PET-OMat-S (machine-learned potential) run on ZrAuGe2 in C2/m, neutral Au-on-Ge antisite (next to 4 Au and 4 Zr), 32-atom cell, from the pure elements finished: E_f = 0.47 eV
PBEsol run on Pb₄S₃Se in Cmmm, neutral V_{Pb} (site 2 of 4), 32-atom host supercell, chemical potentials taken from the elemental phases finished: E_f = 2.35 eV